Calculated properties

Within DFT-r2SCAN, a neutral C vacancy defect (Vac_{C}) in tetragonal RbCuC2 (P4_2/mmc, #131) (32-atom cell) is found to have a total magnetization of the cell of 2 μ_B.
Within DFT (LDA), K substituting for Ba (site 3 of 3) in Ba5Pd2Sn (Fmmm) (1 in 20) (remark: doubtful) is found to have a total magnetization of the cell of 0.016 μ_B and a maximum spin magnetic moment on a single atom of 0.001 μ_B.
A neutral Al vacancy defect (Vac_{Al}) (site 1 of 6) in monoclinic ScGaAl6N8 (Pm, #6) (32-atom cell) was studied in DFT-r2SCAN (remark: doubtful: the cell, or its vacuum, may be too small for this result), where its total magnetization of the cell equals 1 μ_B and its maximum spin magnetic moment on a single atom equals 0.574 μ_B.
Substitutional As on the O site (As_{O}) (5-fold site) in orthorhombic calcium titanate (Pnma, #62) (1 in 24) was studied in r2SCAN+rVV10, where its total magnetization of the cell equals 1 μ_B and its maximum spin magnetic moment on a single atom equals 0.380 μ_B.
Within DD-r2SCANH, substitutional Co on the Al site (Co_{Al}) (site 2 of 2) in trigonal Sc3In3Al2N8 (P3m1, #156) (1 in 4) is found to have a total magnetization of the cell of 4 μ_B and a maximum spin magnetic moment on a single atom of 2.949 μ_B.
A neutral Ti vacancy defect (Vac_{Ti}) in monoclinic Ga2Ti2O7 (P2_1/c, #14) (44-atom cell) was studied in DFT-PBEsol, where its total magnetization of the cell equals 2 μ_B and its maximum spin magnetic moment on a single atom equals 0.514 μ_B.
Within DFT-r2SCAN, a neutral Na vacancy defect (Vac_{Na}) (site 2 of 2) in rhombohedral RbNa2AcI6 (R3, #146) (30-atom cell) is found to have a total magnetization of the cell of 0.999 μ_B and a maximum spin magnetic moment on a single atom of 0.133 μ_B.
Within DFT-PBEsol, substitutional P on the S site (P_{S}) (next to 2 Mg and 2 Zn) in monoclinic MgZn5S3Se3 (Cm, #8) (11.1% P) (remark: doubtful: the moment doesn't fit the electron count, so bands are partly filled on this k-mesh) is found to have a total magnetization of the cell of 0.500 μ_B and a maximum spin magnetic moment on a single atom of 0.146 μ_B.